DFT results

## Ir1 La1 Zn1 (11-20) surface in P-6m2, no. 187, d_slab = 6.5 Å
DFT (PBEsol) results
work function: 3.5 eV

## Hg2 S4 Se1 Zn3 in I-4m2, no. 119
r2SCAN meta-GGA results
volume: 23 Å³/atom

## BaIrZnIn in R3m, neutral Ba vacancy, 32-atom cell
DFT (PBEsol) results
density of states within about 0.4 eV of the Fermi level: 0.578 states/eV per atom

## Cl1 I2 In1 Pb1 in Cmcm, no. 63
SOGGA results
hole mass (harmonic mean over directions): 0.605 m_e

## C6 Hf2 Nb3 Ti1 (100) surface in C2/m, no. 12, d_slab = 9.5 Å
DFT (PBEsol) results
work function: 3.7 eV

## Pt2 Se10 Sn1 V2 in Cm, no. 8
r2SCAN+D3(BJ) results
volume: 22 Å³/atom

## HfNbSe3Te in Pm
DFT-LDA results
density of states within about 0.4 eV of the Fermi level: 0.507 states/eV per atom

## Pt3 Ti2 Zn2 in R-3m, no. 166
mBEEF results
density of states within about 0.4 eV of the Fermi level: 0.495 states/eV per atom

## As3 Be2 P1 Si2 in Pm, no. 6
rSCAN results
volume: 18 Å³/atom

## Cl2 Cs2 F4 Se1 in I4/m, no. 87, oxygen dopant on a chlorine site, 1-in-8 replacement
DFT (PBEsol) results
mean distance from the doped site to its nearest neighbour: 1.636 Å
change in volume per atom: -5.007 %

## La3PSe2 in Immm, (001) surface, 12.8 Å film
DFT-LDA results
density of states within about 0.2 eV of the Fermi level: 0.518 states/eV per atom

## N3 Ta1 W2 in P3m1, no. 156, carbon dopant on a nitrogen site (site 3 of 6), 1-in-24 replacement
DFT (PBEsol) results
lattice constant a: 2.981 Å
lattice constant c: 18.71 Å
mean distance from the doped site to its 4 nearest neighbours: 2.089 Å
change in volume per atom: 0.335 %

## Hf2Nb3C2N3 in C2/m, (100) surface, 9.2 Å film
r2SCAN meta-GGA results
surface energy: 3.7 J/m2

## F6 Pb1 Sr2 in Immm, no. 71
DFT (PBEsol) results
bulk modulus: 74 GPa

## Zn2ZrTi2SnO10 in Cm
SevenNet-0 (machine-learned potential) results
shear modulus (Hill average): 44.38 GPa
Young's modulus (Hill average): 121.0 GPa
highest zone-centre vibration of the computed cell: 727.4 cm⁻¹
energy of mixing from Zn2ZrTi3O10 and Zn2ZrSn3O10 in the Cm structure: 16.24 meV/atom
Poisson's ratio (Hill average): 0.363
longitudinal speed of sound in a polycrystal: 6.542 km/s

## NiAlS2 in I-42d, (110) surface, 3.7 Å film
DFT (PBEsol) results
largest spin moment on one atom: 0.795 μB